DFT results

Sc2HfN (Immm) was studied in PBEsol, where its atomic volume equals 17.5 A^3/atom.
tetragonal CaPdZn6 (P4/mmm, no. 123) was studied in r2SCAN (remark: without LO-TO splitting), where its highest optical phonon frequency at Γ equals 214 1/cm.
Within HSE06, monoclinic BaSrScSbO6 (Cm, no. 8) (remark: doubtful: the cell and its end members may not have kept one structure) is found to have an energy of mixing ΔE_mix (reference states: Sr2ScSbO6 and Ba2ScSbO6, both in space group C2/m) of 10.85 meV per atom.
triclinic Au2Tl2I3Br5 (P1, no. 1) (ε_biax = +3% in the (001) plane) was studied in rVV10, where its lowest Γ-point phonon frequency excluding acoustic modes (imaginary reported as negative) equals 22.27 1/cm.
Within Stillinger-Weber (force field), rhombohedral CdHg2S2Se (R3m, no. 160) is found to have an atomic volume of 25.9 A^3/atom.
tetragonal AgCuIn4 (P4/mmm, no. 123) was studied in PBEsol, where its bulk modulus equals 64 GPa.
Within vdW-DF3-opt1, cubic Hf3ZrO (Pm-3m, no. 221) is found to have a bulk modulus of 148 GPa.
Within PBEsol, rhombohedral cadmium monoxide (CdO) (R3m, no. 160) is found to have a lowest Γ-point phonon frequency excluding acoustic modes (imaginary reported as negative) of 36.66 1/cm.